Simulation summary

crystal	space group	system	functional	remark	result
AsP₂Ta₃	P6̄m2	-	revTPSS	-	density of states within about 0.4 eV of the Fermi level 0.189 states/eV per atom
Ti4PtZn	P4/mmm	(101) surface, 8.9 Å film	r2SCAN meta-GGA	-	work function 3.17 eV
BC₄N₄Rb	I4₁/a	substitutional Ge impurity at the B site (Ge_B), 1 in 4	r2SCAN meta-GGA	doubtful: the cell's symmetry or starting geometry may have kept it from a lower structure	lattice constant a 7.211 Å; lattice constant c 14.72 Å; mean distance from the doped site to its 4 nearest neighbours 1.904 Å; change in volume per atom 3.241 %
Br₄CaTl₂	C2/m	(100) slab, 12.2 Å film	GGA-PBEsol	-	calculated smallest direct gap 3.364 eV